3R-tantalum(IV) sulfide was studied in PBE+D3(BJ), where its density of states within about 0.2 eV of the Fermi level equals 0.728 states/eV per atom, its mean Fermi velocity equals 2.789 10⁵ m/s, its shear modulus (Hill average) equals 35.66 GPa, its Young's modulus (Hill average) equals 88.79 GPa, its elastic constant C11 equals 206.1 GPa and its elastic constant C12 equals 66.93 GPa.

Within EAM (force field), hcp magnesium metal [P63/mmc] (+1% biaxial strain in the (0001) plane) (remark: without LO-TO splitting) is found to have a top optical phonon of 322 cm-1. Measurements on unstrained Mg (hcp, P63/mmc) find a highest zone-centre phonon of 7.23 THz (290 K, Γ3+ mode, from force-constant fit to measured phonon data).

molybdenum was studied in DFT-PBEsol, where its lattice constant a equals 3.130 Å, its density equals 10.39 g/cm³, its mean distance to the nearest neighbour equals 2.711 Å, its shortest distance from Mo to its first shell of neighbours equals 2.711 Å and its longest distance from Mo to its first shell of neighbours equals 2.711 Å. In the lab, Mo (Im-3m) shows a = 3.15 Å (bcc, 298 K) and a density of 10.2 g/cm³ (bc cubic, 293 K).

Within DFT-PBEsol, orthorhombic WPtPd [Imm2] (-1.2% biaxial strain in the (001) plane) is found to have a density of states within about 0.2 eV of the Fermi level of 0.558 states/eV per atom, a mean Fermi velocity of 5.139 10⁵ m/s, an energy relative to the unstrained cell of 7.957 meV/atom and a mean in-plane stress, positive in tension of -7.324 GPa.

hexagonal Er3Cr7BC [P63/mmc] was studied in DFT-PBE, where its volume equals 14.0 Å³/atom.

Within DFT-PBE, tetragonal Ga2AlPAs2 [I-4m2] is found to have an energy of formation of -0.41 eV/atom.

Within DFT-r2SCAN, monoclinic Mg10TlCd [C2] is found to have a density of 3.493 g/cm³, a mean distance to the nearest neighbour of 3.110 Å, a lattice constant a of 10.79 Å, a lattice constant b of 5.464 Å, a lattice constant c of 9.508 Å and a β of the conventional cell of 108.2 °.

Within DFT-PBEsol, tetragonal CoNi4Si10 [I4/m] is found to have a volume of 12.9 Å³/atom.